AlB₇N₈ (#156), +1% biaxial strain in the (0001) plane, other dimensions held by HSE06 => computed Eg 4.88 eV
Sn₂Pb₂SeTe₃ (#160), +1% biaxial strain in the (0001) plane, other dimensions held by HSE06 => computed Eg 0.74 eV
Ir3Pb2Al (P4/mmm), on the lattice of Ir3Ga2Al by r2SCAN => computed Eg 0.00 eV
CuAg₂Mo₂ (#107), at 4 GPa by HSE12s+SOC => computed Eg 0.00 eV